crystal & symmetry & functional & remark & result \\
\hline
tetragonal ordered Sc$_{0.5}$In$_{0.5}$N & I4$_{1}$/amd, tetragonal & DFT (PBEsol) & - & effective mass of electrons 0.21 m_0 \\
In2Ga5AlN8 & P3m1 & optB88-vdW & doubtful: it includes the strain energy of another functional's geometry & formation enthalpy -0.5 eV per atom \\